Computed values

- initially bare Cu(111), then modified (added Cl: 1.5 per nm²), recoil ejection of CuCl from the surface, kick along the outward normal to the group CuCl as a whole with ligands that it shared with its neighbours, which has 9 Cu-Cu and 2 Cl-Cu bonds to the surface and whose Cu lies 1.84 Å below the highest atom, 0.66 nm² cell at 0 K, one trajectory after a recoil of 4.85 eV: r2SCAN molecular dynamics normal component of the CuCl kinetic energy after 16.97 fs 4.27 eV, normal component of the CuCl kinetic energy after 35.24 fs 3.47 eV, normal component of the CuCl kinetic energy after 57.7 fs 2.60 eV, normal component of the CuCl kinetic energy after 81.33 fs 1.84 eV, normal component of the CuCl kinetic energy after 110.09 fs 1.16 eV, normal component of the CuCl kinetic energy after 150.28 fs 0.64 eV